DFT (r2SCAN) run on Na3AlO3 in C2/m, (1 1 0) surface plane finished: γ_surf = 0.7 J m-2
DFT (r2SCAN) run on Ag2SiO3 in P2_12_12_1, (0 0 1) surface plane finished: γ_surf = 0.7 J m-2
r2SCAN+U run on LiSr2CuGa2Te2O12 in P-1, (0 0 1) surface plane finished: γ_surf = 0.6 J m-2
DFT (r2SCAN) run on Nb4CN3 in P-6m2, (40-41) surface finished: γ_surf = 2.8 J m-2
DFT (r2SCAN) run on Ge2SiP4 in I-42m, (1 1 2) surface plane finished: γ_surf = 0.9 J m-2
DFT (r2SCAN) run on AlRhO3 in P63/mmc, (10-16) surface finished: γ_surf = 2.4 J m-2
DFT (r2SCAN) run on Pt6CuGe in Fm-3m, (3 3 1) surface plane finished: γ_surf = 1.6 J m-2
r2SCAN+rVV10 run on LiMgMnIn13GaAs16 in P1, (1 0 0) surface plane finished: γ_surf = 0.7 J m-2
DFT (r2SCAN) run on Ti2P3 in P6_3/mmc, (10-12) surface plane finished: γ_surf = 1.1 J m-2
r2SCAN+rVV10 run on Rb3BAs2 in C2/c, (1 1 -1) surface plane finished: γ_surf = 0.2 J m-2
DFT (r2SCAN) run on CdBeS2 in Pna2_1, (1 1 0) surface plane finished: γ_surf = 0.5 J m-2
r2SCAN+rVV10 run on AlWO3(OH)3 in P6_3, (10-13) surface plane finished: γ_surf = 0.9 J m-2
r2SCAN+rVV10 run on PaOBr3 in C2/m, (6 0 -1) surface plane finished: γ_surf = 0.1 J m-2
DFT (r2SCAN) run on Sb3AsS4Br3Cl in P1, (1 0 0) surface plane finished: γ_surf = 0.1 J m-2
r2SCAN+rVV10 run on Na3TaSe4 in P-421c, (110) surface finished: γ_surf = 0.3 J m-2
DFT (r2SCAN) run on Ti4Pt2B9 in P3m1, (0001) surface finished: γ_surf = 0.8 J m-2
DFT (r2SCAN) run on KIrSeS in P-3m1, (01-13) surface plane (remark: may be polar) finished: γ_surf = 0.6 J m-2
DFT (r2SCAN) run on Rb2PdGeO4 in P21, (011) surface (remark: may be polar) finished: γ_surf = 0.5 J m-2
DFT (r2SCAN) run on Y3Ni13Ru2 in Cmmm, (3 1 0) surface plane finished: γ_surf = 2.0 J m-2
r2SCAN+rVV10 run on Sc3S4 in R-3m, (0001) surface plane finished: γ_surf = 0.1 J m-2
DFT (r2SCAN) run on NaMg3Pt2Ga2 in P3m1, (0001) surface plane finished: γ_surf = 0.4 J m-2
r2SCAN+rVV10 run on VMnP in P-62m, (1 0 2) surface plane finished: γ_surf = 2.0 J m-2
DFT (r2SCAN) run on TaZn2Ga in I4/mmm, (1 1 0) surface plane finished: γ_surf = 1.4 J m-2
r2SCAN+rVV10 run on FeSb8(BF4)7F36 in Cm, (1 1 1) surface plane finished: γ_surf = 0.2 J m-2
DFT (r2SCAN) run on Ba2Ca3B2C3N4 in Fmmm, (1 3 1) surface plane (remark: may be polar) finished: γ_surf = 1.0 J m-2
DFT (r2SCAN) run on Ba4V2O8Te in Cc, (1 0 -1) surface plane finished: γ_surf = 0.5 J m-2
DFT (r2SCAN) run on Fe3NiAl4 in P4/mmm, (1 1 0) surface plane finished: γ_surf = 1.8 J m-2
DFT (r2SCAN) run on TiSn3O8 in Cmmm, (0 1 0) surface plane finished: γ_surf = 1.0 J m-2
DFT (r2SCAN) run on Al2TiO5 in Cc, (0 0 1) surface plane (remark: may be polar) finished: γ_surf = 1.7 J m-2
DFT (r2SCAN) run on Na2Sn(OH)6 in R-3, (01-15) surface plane finished: γ_surf = 0.3 J m-2
DFT (r2SCAN) run on HfCr2 in Fd-3m, (311) surface finished: γ_surf = 2.2 J m-2
DFT (r2SCAN) run on ScNiP in Pnma, (1 0 1) surface plane, non-spin-polarized finished: γ_surf = 1.7 J m-2